First-principles data

the reaction Ti(CH3NCH2)(N(CH3)2)* → Ti(N(CH3)2)* + CH3NCH2* on Si-terminated C49-TiSi2(021) (axes a < c < b) was studied in rev-vdW-DF2, where its Ti-N distance in the transition state (breaking bond) equals 2.65 Å, its magnitude of the transition state's imaginary frequency (rigid slab) equals 168 cm-1, its net Bader charge on the adsorbate in the transition state equals -0.34 e and its zero-point correction to the forward barrier equals -0.04 eV.